M'-type gadolinium tantalate by r2SCAN meta-GGA -> hole effective mass at 40° from the a axis 1.4 m_0, hole effective mass along [010] 3.2 m_0, hole effective mass m_h* at 40° from the (001) normal 4.3 m_0
Sm2Co(SO4)2(TeO3)2 (P-1, No. 2) by r2SCAN+U -> elastic tensor component C24 -0.6 GPa, elastic tensor component C25 -10.0 GPa, elastic tensor component C26 -2.2 GPa, elastic tensor component C34 9.8 GPa, elastic tensor component C35 -4.6 GPa, elastic tensor component C36 11.5 GPa
ScAlTe3 (Ama2, No. 40) by r2SCAN+rVV10 shifted to the HSE06 gap -> real part of the refractive index for E ∥ a at 589 nm 3.58, b-axis refractive index at 589 nm 3.09, n_c(589 nm) 3.55
RaBe2N2 (I4/mcm, No. 140) by r2SCAN + SOC -> r2SCAN band gap with spin-orbit coupling 1.11 eV
Ba5Sb2P (C2/c, No. 15) by r2SCAN+rVV10 -> density of states at the Fermi level 0.038 per eV per atom
La2Pd5Si (I4mm, No. 107) by r2SCAN meta-GGA -> resistivity–mean free path product along the worst axis 192 ×10⁻¹⁶ Ω m²
BaMnCl6 (C2/c, No. 15) by HSE06 hybrid DFT -> theoretical energy gap 1.91 eV
CrFe6Ge (P4/mmm, No. 123) by r2SCAN meta-GGA -> bare intraband plasma frequency ħω_p 4.31 eV, lowest principal unscreened plasma frequency 3.40 eV, lowest plasmon energy ħω_pl 16.32 eV, plasmonic FOM (−Re ε/Im ε) at 633 nm 0.13, solar-weighted absorptance of an optically thick sample 38 %, visible light transmittance of a 10 nm film 15 %